reaction NH3* + I* → NH2* + HI* on Al-terminated Ni2Al3(10-11) / harmonic transition-state theory on r²SCAN+rVV10//rev-vdW-DF2 (remark: the same calculation in rev-vdW-DF2 missed its lab check on barriers; the path's real top is probably higher; only an estimate, as no saddle converged) / log10 of the forward rate constant in s⁻¹ (200 °C, per site at unit coverages) -7.7 / log10 of the forward rate constant in s⁻¹ (300 °C, per site at unit coverages) -4.0 / log10 of the forward rate constant in s⁻¹ (400 °C, per site at unit coverages) -1.3 / log10 of the backward rate constant in s⁻¹ (300 °C, per site at unit coverages) 7.9